Simulation summary

When a (001)-oriented surface of orthorhombic Rh$_2$Au$_3$Zn$_3$ (No. 51) (sites: 1) is calculated with RPA, on RPBE's structures, the E$_{ads}$^RPA(OH) is 1.53 eV.
We ran RPA, on RPBE's structures on a (0001)-oriented surface of hexagonal Pd$_2$CuAg (No. 194) and found that its E$_{ads}$^RPA(OH) is 0.76 eV, its O adsorption energy (RPA) is 1.34 eV and its adsorption energy difference (O minus OH) in the random phase approximation is 0.58 eV.